InGaZnO4 (R3m) with Y on 11.1% of the Zn sites (1.4×10²¹ cm⁻³), crystal with Ga and Zn in separate layers, periodic array of neutral dopants, at the undoped r2SCAN lattice, no spin-orbit coupling; HSE06 on r2SCAN geometries (remark: this method missed its lab check); optical effective mass along c (undoped host with as many electrons in rigid bands) 0.534 m_e; optical effective mass perpendicular to c (undoped host with as many electrons in rigid bands) 0.424 m_e
Zn$_{2}$SnO$_{4}$ (P$_{4122}$) doped with 1.5×10^21 cm^-3 Sb on Sn sites (12.5% substitution), neutral dopants in a periodic supercell, undoped r2SCAN lattice parameters, without SOC; TASK on r2SCAN geometries (remark: the same calculation in HSE06 missed its lab check); optical effective mass along c (undoped host with as many electrons in rigid bands) 0.482 m_e; optical effective mass perpendicular to c (undoped host with as many electrons in rigid bands) 0.489 m_e